Crystal  Case  Theory  Remark  Quadrupole coupling eQVzz/h of ⁶⁹Ga [MHz]  Field-gradient asymmetry η  Net spin on the atom (in its Voronoi cell) [electrons]  Net s spin on the atom (in its PAW sphere) [electrons]  Net p spin on the atom (in its PAW sphere) [electrons]  Net d spin on the atom (in its PAW sphere) [electrons]
α-gallium nitride  K atom occupying a Ga lattice site, charge +1, spin 3/2, about Cs symmetry, nucleus: Ga with 4 N at 1.92 to 1.96 Å, 1.96 Å from the atom with the most spin, mean of 2 alike  DFT-HSE06  a state with opposed spins is lower; the ground state is unsure  20.0  0.37  -0.004  -0.005  -0.012  0.009